Calculated properties

| crystal | space group | case | functional | remark | result |
|---|---|---|---|---|---|
| As9Se4S2 | P-1 | - | vdW-DF-C09 | doubtful: it includes the strain energy of another functional's geometry | formation energy -0.1 eV per atom |
| YCuMnTe3 | Cmcm | - | LDA | - | density of states within about 0.4 eV of the Fermi level 0.237 states/eV per atom; spin polarisation near the Fermi level 7.91 %; largest spin moment on one atom 4.467 μB |
| α-PbO2-type SnO2 | Pbcn | P substituting for Sn, 1 in 8 | r2SCAN | - | lattice constant a 4.688 Å; lattice constant b 5.675 Å; lattice constant c 5.188 Å; mean distance from the doped site to its 6 nearest neighbours 1.778 Å; change in volume per atom -3.091 % |
| Mg5MnS6 | C2/m | - | r2SCAN | - | largest spin moment on one atom 4.504 μB |
| chalcopyrite CuBSe2 | - | I_Se center, 1 in 16 | rMS-RPBEl | doubtful: it includes the strain energy of another functional's geometry | substitution energy 2.6 eV |
| Ti10Ge3Si3 | P-62m | - | r2SCAN | - | density of states within about 0.4 eV of the Fermi level 0.653 states/eV per atom |
| TaNi3 (0001) surface | R-3m | 6.4 Å film | HSE06 | - | density of states within about 0.2 eV of the Fermi level 0.513 states/eV per atom |
| Sr3GeO5 | P-43m | Bi_Ge center, 1 in 4 | mBJ | - | net spin moment of the cell 1 μB; largest spin moment on one atom 0.213 μB |
| Mg2Zn5Te7 | Imm2 | Al_Zn center (site 2 of 3), 1 in 10 | HSE06 | doubtful: it includes the strain energy of another functional's geometry | substitution energy 1.6 eV |
| ScTiIrCo | F-43m | Hf_Ti center, 1 in 8 | PBEsol+DMFT | - | largest lasting moment of a d shell in the paramagnet 0.634 μB; largest instantaneous moment of a d shell 1.595 μB |
| SrCu3Ge2 | P63/mmc | neutral Cu vacancy (7-fold site), 36-atom cell, from the pure elements | HSE06 | doubtful: it includes the strain energy of another functional's geometry | formation energy 0.7 eV |
| VNb2TaO8 (010) surface | Imm2 | 10.2 Å film | r2SCAN | not the ground state | density of states within about 0.2 eV of the Fermi level 0.183 states/eV per atom; spin polarisation near the Fermi level -13.70 %; largest spin moment on one atom 2.113 μB |